{"compound": "splitting of adsorbed MoF4 into adsorbed MoF3 and one fluorine adatom on Si-terminated Mo3Si(110) with silicon predeposited at an areal density of 17.7 atoms/nm²", "system": "1.35 nm² cell", "method": "harmonic transition-state theory on RPBE//rev-vdW-DF2", "remark": "an adsorbed state may be short-lived; the surface itself rearranges; the search may have missed a lower arrangement of the layer; no saddle, as the path falls straight to the products", "log10 of the reverse rate constant in s⁻¹ at 300 °C, per site at unit coverages": 0.0}
{"compound": "unsupported 6-cation-layer Hf0.5Zr0.5O2 (101) slab cleaved from the tetragonal P42/nmc phase", "system": "indexed on a 3.6 × 3.6 × 5.2 Å cell, Hf and Zr in alternate planes, bare, doped with 2 Ga for Hf and 1 O vacancy per 45 Å² cell, dopants in the outermost cation layer", "method": "r2SCAN+rVV10", "remark": "not checked against measurements; the doped film is only metastable", "mean effective co-ordination number of gallium": 4.4, "average length of the bonds formed by gallium [Å]": 1.906, "mean QTAIM charge of Ga [e]": 1.91, "minimum Ga–Ga separation [Å]": 2.94, "d_min(Ga–V_O) [Å]": 1.90, "mean change of the bond vectors well away from the dopants [Å]": 0.02}
{"compound": "oxygen vacancy in amorphous In–Ga–Zn–O (In:Ga:Zn = 2:1:3)", "method": "r2SCAN", "remark": "a learned potential made the glass; not checked against measurements", "site-to-site standard deviation of the minimum single-hop vacancy migration barrier, q = +2 [eV]": 0.30}
{"compound": "amorphous phase of In-Ga-Zn-O with 2:1:2 cation stoichiometry", "system": "O atom (bonded to 1 In and 2 Ga; 2.80 Å from the defect) at an O vacancy with one H 2.2 Å away (charge -1; as H on metal; the missing O was bonded to 2 In and 1 Zn; the metals nearest to the vacant site are Zn at 1.7 Å, In at 2.0 Å, In at 2.4 Å, Zn at 2.9 Å and Ga at 3.5 Å)", "method": "LAK on r2SCAN geometries", "remark": "such values missed their lab check; a learned potential made the glass; metals trap two of the electrons, and in HSE06 such forms are almost never as stable as charge +1", "¹⁷O NMR quadrupolar coupling parameter C_Q [MHz]": 5.06}
{"compound": "amorphous Ga-Zn-O with Ga:Zn = 1:2", "system": "O atom (bonded to 1 Ga and 2 Zn; 3.54 Å from the defect) at interstitial H (charge -1; as a hydroxyl; nearest metals Ga at 2.4 Å, Ga at 2.6 Å, Zn at 2.6 Å, Zn at 2.8 Å and Zn at 3.0 Å)", "method": "LAK on r2SCAN geometries", "remark": "such values missed their lab check; a learned potential made the glass; metals trap two of the electrons, and in HSE06 such forms are almost never as stable as charge +1", "¹⁷O NMR quadrupolar coupling parameter C_Q [MHz]": 4.07}
{"compound": "reactant complex of the gas-phase ligand exchange Hf(N(CH3)2)4 + Al(CH3)3 → Hf(N(CH3)2)3(CH3) + Al(N(CH3)2)(CH3)2", "system": "singlet", "method": "PW6B95-D3(BJ)//ωB97X-D3(BJ)", "remark": "not checked against measurements", "relative enthalpy at 298 K (vs. separated reactants) [kJ mol⁻¹]": -131.6}
{"compound": "4H-SiC", "space_group": "P63mc", "system": "Al on C's site, on the quasi-cubic site of C, net spin 1 μB at charge +2 and 2 μB at charge +1, in a metastable form at charge +1", "method": "HSE06", "remark": "the same atoms are lower as another defect; the spin is unsure; a lower electronic state was found; such energies were too low in their lab check", "Eem^vert (e⁻ capture, initial q = +2) [eV]": 1.05, "E_abs for electron photoemission to the conduction band from q = +1 (vertical) [eV]": 2.81, "vertical emission energy for radiative hole capture at charge state +1 [eV]": 0.33, "vertical optical transition energy for hole ionization at q = +2 [eV]": 2.09}
{"compound": "SiH2Cl2 on the Si-terminated PtSi(011) surface (axes b < a < c) with a precoverage of 5.1 F per nm²", "system": "1.58 nm² cell", "method": "rev-vdW-DF2", "longest intra-adsorbate Cl-Si bond length [Å]": 2.07, "longest intra-adsorbate Si-H bond length [Å]": 1.49}
{"compound": "amorphous In-Ga oxide (In:Ga = 1:1)", "system": "O atom (bonded to 3 In; 2.61 Å from the defect) at an O vacancy (charge +2; the missing O was bonded to 2 In and 1 Ga; nearest metals In at 2.3 Å, In at 2.4 Å, Ga at 3.3 Å, In at 3.4 Å and In at 3.6 Å)", "method": "r2SCAN", "remark": "such values missed their lab check; a learned potential made the glass", "¹⁷O NMR quadrupolar coupling parameter C_Q [MHz]": 4.95, "η (EFG)": 0.56}
{"compound": "a single Pt adatom at an A step (with a square microfacet) of Ag(111)", "method": "transition-state theory on r2SCAN+rVV10", "remark": "this method missed its lab check on barriers; the adatom is metastable, as it's lower once it enters or rearranges the surface", "per-path rate constant for adatom hopping on the terrace at 25 °C [s⁻¹]": 2.8e+10, "per-path rate constant for adatom hopping on the terrace at 100 °C [s⁻¹]": 6.2e+10}
{"compound": "amorphous phase of In-Ga-Zn-O with 1:1:2 cation stoichiometry", "system": "O atom (neighbours Zn at 1.89 Å (which has 4 O), In at 2.12 Å (6 O), In at 2.13 Å (6 O)), defect-free, quenched sample 8, 1 eV broadening, energy scale calibrated to ZnO's measured peak", "method": "r2SCAN with half a core hole", "remark": "such values missed their lab check; a learned potential made the glass", "leading-edge position of the O K-edge XAS at σ_abs = 0.25 Mb [eV]": 530.83, "normalized first moment of the O K-edge XAS spectrum over 528–548 eV [eV]": 538.67, "photon energy of the 1st of 4 absorption maxima at the oxygen K edge [eV]": 532.6, "position of the 2nd of 4 oxygen K-edge absorption peaks [eV]": 537.7, "photon energy at the 3rd of 4 O K-edge absorption maxima [eV]": 539.8, "oxygen K-edge absorption peak energy (4th of 4 peaks) [eV]": 544.0}
{"compound": "gas-phase dissociation LaCl2(OEt)⁺ → LaCl(OEt) + Cl⁺", "method": "ωB97M-V//ωB97X-D3(BJ)", "remark": "not checked against measurements", "0 K dissociation energy [eV]": 9.18}
{"compound": "distorted form of the adsorbate-free c-TaN(100) surface", "system": "Ga atom (bonded to 3 C, and to N of the surface) of intact adsorbed GaMe3, coverage 0.65 per nm²", "method": "r2SCAN ΔSCF on r2SCAN+rVV10 geometries", "remark": "its lab check passed, but had no case like this; the thin slab distorts; the surface is metastable, as it has a lower form; the slab is probably too thin, so it may be 0.4 eV off; its calibration, in a metal, may not carry over", "Ga 2p3/2 core-level binding energy relative to EF (calibrated against one experimental peak) [eV]": 1117.71}
{"compound": "Cl_i in amorphous InGaZnO4 generated with a cooling rate of 3 K/ps", "system": "at a site where it rests at charge -1 as a chloride ion, with Cl bonded to Ga at 2.43 Å, In at 2.60 Å, Zn at 2.71 Å, Fermi level at the conduction band minimum, against ½Cl2", "method": "DD-PBE0", "remark": "a learned potential made the glass; not checked against measurements; one site in one model; includes a lasting rearrangement of the glass", "charged-state formation energy (q = -1) [eV]": -1.23}
{"compound": "GaN(11-20) (clean surface)", "system": "reaction AsH3(g) → AsH2* + H* (dissociative adsorption; AsH2 goes to the Ga atom and H to the N atom) at two bonded surface atoms (bare Ga and bare N), 1.14 nm² cell", "method": "rev-vdW-DF2//r2SCAN+rVV10", "remark": "r2SCAN+rVV10 missed its lab check on barriers; a higher saddle may lie on the way", "intrinsic activation energy (adsorbed state to transition state) [eV]": 1.07, "transition-state energy relative to the separated reactants [eV]": 0.35, "reverse barrier height [eV]": 1.95}
{"compound": "aqueous conversion of [Zr(C6H4NO2)(OH)3(H2O)] (distorted octahedral, singlet, ligand bound by 1 carboxyl O and 1 ring N) to [Zr(C6H4NO2)(OH)3(H2O)2] (octahedral, singlet, ligand bound by 1 carboxyl O)", "system": "balanced by liquid water; ligand, in any protonation state: picolinate", "method": "r2SCAN-D4/SMD//B3LYP-D4 with no outer waters", "remark": "not checked against measurements", "standard-state Gibbs free energy change (25 °C) [kJ mol⁻¹]": 24.4}
{"compound": "Pt2Si (diplatinum silicide)", "space_group": "#139", "system": "freestanding 1.32 nm thick membrane with (101) surface orientation, made, 12 atomic layers, both faces Pt-terminated and cut 0.82 Å above the next Si layer", "method": "r2SCAN", "remark": "not checked against measurements", "E − E_bulk per atom at 0 K [eV per atom]": 0.205, "excess energy per unit nominal surface area at 0 K [J/m^2]": 1.40}
{"compound": "amorphous phase of In-Ga-Zn-O with 4:1:1 cation stoichiometry", "system": "O atom (bonded to 2 In and 1 Ga; 2.85 Å from the defect) at interstitial H (charge -1; as H on metal; nearest metals Zn at 1.7 Å, In at 1.8 Å, Ga at 2.8 Å, In at 3.3 Å and In at 3.4 Å)", "method": "LAK on r2SCAN geometries", "remark": "such values missed their lab check; a learned potential made the glass; usually not the lowest form at this charge", "¹⁷O NMR quadrupolar coupling parameter C_Q [MHz]": 4.67}
{"compound": "α-quartz silica", "space_group": "#154", "system": "iridium-for-silicon substitution (IrSi), charge -2, spin 1/2, about C1 symmetry, nucleus: Si with 4 O at 1.58 to 1.64 Å, 3.04 Å from the atom with the most spin", "method": "PBEsol on HSE06 geometries", "N↑ − N↓ in the atom's Voronoi cell [electrons]": 0.004}
{"compound": "gaseous SnF(NH2)3", "system": "name: triamidofluorotin", "method": "binary-encounter-Bethe (BEB) theory on G0W0 levels//ωB97X-D3(BJ)", "remark": "not checked against measurements", "Maxwellian EII rate coefficient at kT_e = 2 eV [m³/s]": 2.6e-16, "Maxwellian EII rate coefficient at kT_e = 3 eV [m³/s]": 2.2e-15, "Maxwellian EII rate coefficient at kT_e = 5 eV [m³/s]": 1.5e-14, "Maxwellian EII rate coefficient at kT_e = 10 eV [m³/s]": 8.2e-14}
{"compound": "an intermediate of the gas-phase oxidative addition Rh(MeCp) + PH3 → RhH(MeCp)(PH2)", "system": "triplet, with both the old and the new bonds", "method": "ωB97X-D3(BJ)", "entropy relative to the separated reactants at 298 K and 1 bar [J/(mol K)]": -145.1, "q_Hirshfeld (first reactant fragment) [e]": 0.05, "total spin population on the atoms of the first reactant": 1.68}
{"compound": "isolated Co adatom on one Ir layer pseudomorphic with Rh(111)", "method": "PBEsol", "remark": "the same calculation in r2SCAN+rVV10 missed its lab check on metal adatoms; the added element's arrangement is assumed", "adsorption energy relative to the free atom (negative = bound) [eV]": -4.635}
{"compound": "AlN", "space_group": "F-43m", "system": "in shear on (111) along [11-2], other stresses relaxed", "method": "r2SCAN", "strain energy at 1.4% shear strain [meV/atom]": 0.6, "strain energy at 3.5% shear strain [meV/atom]": 3.5, "strain energy at 7% shear strain [meV/atom]": 13.2, "strain energy at 10.5% shear strain [meV/atom]": 27.8, "strain energy at 14% shear strain [meV/atom]": 46.4, "strain energy at 17.5% shear strain [meV/atom]": 68.0}
{"compound": "wz-Al0.67Sc0.33N:Ca,Ti with 8.33% Ca and 8.33% Ti as percentages of all cation sites", "system": "stress-free, one quasi-random Al24Sc16Ti4Ca4N48 cell, single domain", "method": "HSE06", "remark": "not checked against measurements", "C11 [GPa]": 273, "C12 [GPa]": 148, "C13 [GPa]": 129, "C33 [GPa]": 161, "C44 [GPa]": 98}